DFT results

Within DFT (r2SCAN), SiGe (F-43m) with a substitutional sulfur concentration of 1.5×10²¹ cm⁻³ (6.25% of the silicon sublattice) (ordered alloy, periodic array of neutral dopants, at the undoped r2SCAN lattice, a competing form, site symmetry 3m) (remark: not checked against measurements) is found to have an energy above the most stable configuration (-43m site symmetry) of 0.20 eV, an avg. NN bond length at the S atom of 2.579 Å, a shortest S nearest-neighbor distance of 2.388 Å, a maximum nearest-neighbour distance of S of 3.153 Å and a displacement of the S atom from its ideal lattice site of 0.96 Å.